Computed values

IrLaBa (No. 166) by r2SCAN+rVV10 => formation energy -0.40 eV/atom
V3BaO8 (No. 11) by r2SCAN+U => formation energy -2.67 eV/atom
Sc5Si1.5Ga1.5 (P63/mcm), random alloy by r2SCAN => formation energy -0.70 eV/atom
layered perovskite MoSr2O4 (No. 139) by r2SCAN => formation energy -2.75 eV/atom